delta-AuSn, +1% uniaxial strain along [1-100] | HISS | lowest ω_opt(Γ) (< 0 if imaginary): 51.84 cm⁻¹
orthorhombic Ga in Cmcm, at 9 GPa | DFT-PBEsol | lowest ω_opt(Γ) (< 0 if imaginary): 60.83 cm⁻¹
black P in Cmce, +3% shear strain between [100] and [001] | rVV10 | lowest ω_opt(Γ) (< 0 if imaginary): 129.4 cm⁻¹
trigonal AuSbAs in P3m1 | SevenNet-l3i5 (machine-learned potential) | lowest ω_opt(Γ) (< 0 if imaginary): 28.66 cm⁻¹